First-principles data

formula & case & theory & remark & net molecular charge (Bader) [e] & length of the molecule's longest bond [Å] & maximum displacement d_max of any glass atom [Å] & E_strain (glass) [eV] \\
\hline
compacted SiO2 glass & one CH4 molecule, at one cell's bottleneck, in a ring of 9 Si and 9 O atoms, centred 2.17 Å from the nearest atom of the undisturbed glass, closest contact H to O 2.05 Å, at the transition state & r2SCAN+rVV10 & the glass is a bond-switching model & 0.02 & 1.084 & 0.46 & 0.95 \\